Simulation summary

1. BN (F-43m), B on N's site, charge -1, spin 1/2, about C3v symmetry, nucleus: B with 3 N at 1.57 to 1.59 Å and 1 B at 1.60 Å, 1.6 Å from the atom with the most spin, mean of 3 alike: PBEsol on HSE06 geometries isotropic ¹¹B hyperfine coupling constant 5.45 MHz, axial part b of the boron-11 hyperfine tensor (where A∥ = a + 2b) 3.78 MHz, ¹¹B quadrupolar coupling constant C_Q -2.55 MHz, atomic spin population (Voronoi partitioning) 0.028 electrons